Task: estimate the r2SCAN+rVV10 with HSE06 band edges result for a film of cubic LaS (100) on monoclinic AlGa₃N₄ (010) [wurtzite (11-20)] (remark: this method failed a lab check: a barrier's change between two metals on one substrate).
Answer: electron barrier 0.960 eV and hole barrier 2.77 eV